Computed values

With DFT (PBEsol), we obtain for InB2P2Sb in P3m1 (remark: without LO-TO splitting) a highest-frequency Γ mode without LO–TO splitting of 699 cm^-1.
With hybrid DFT (HSE06), we obtain for AgLuSeTe in #166 a cell volume per atom of 26.6 A^3/atom.